First-principles data

Compound  Symmetry  Case  Functional  Remark  Result
ordered ZrS₀.₄Se₁.₆  C2/m  neutral V_Se (site 4 of 4), vs. pure elements, 30 atoms/cell  r2SCAN+D3(BJ)-ATM  -  E_f 3.53 eV
ordered Mg₃In₀.₇₅Ga₀.₂₅  P4/mmm  -  HISS  -  density of states within about 0.4 eV of the Fermi energy 0.342 states/eV per atom
ordered W₀.₅Mo₀.₅Se₀.₅Te₁.₅  Pmm2  Sb_Te (site 1 of 3), 1-in-12 replacement  rev-vdW-DF2  -  computed largest E_g near the Fermi energy 0.526 eV; computed HOMO-LUMO gap 0.000 eV
ordered In₀.₂₅Al₀.₇₅Sb  R3m  (11-20) slab, 8.8 Å thick film  DFT-PBEsol  -  surface energy 0.55 J/m2
Mo1 Se3 Te1 Zr1  P3m1  S_Se (site 3 of 3), 1-in-12 replacement  LAK  doubtful: it includes the strain energy of another functional's geometry  substitution energy -0.64 eV
ordered Ba₀.₅Sr₀.₅CuO₄  P1  -  EV93  -  hole effective mass (harmonic mean over directions) 3.089 m_0
Co1 Ni2  P-3m1  -  EAM (force field)  -  elastic stiffness c44 66.97 GPa; ν (Hill average) 0.311; polycrystalline longitudinal sound velocity 5.640 km s⁻¹; polycrystalline shear wave velocity 2.954 km s⁻¹; Debye temperature from elastic constants 442.6 K
Fe6 Ga6 Mn1  Immm  -  DFT-PBEsol  -  unit-cell edge length a 4.890 Å; b-axis lattice constant 8.245 Å; c lattice constant 8.463 Å